Computed values

Compound, Space group, Functional, Shear elastic modulus [GPa], Modulus of elasticity [GPa]
Ag2CdSiSe2S2, C2, r2SCAN+rVV10, 15, 40
La₂Ni₂Te, P6₃/mmc, r2SCAN+rVV10, 20, 55
La₉Bi₅O₅, P4/n, r2SCAN+rVV10, 33, 85
HfZr₂Mn₉, P3m1, r2SCAN, 74, 169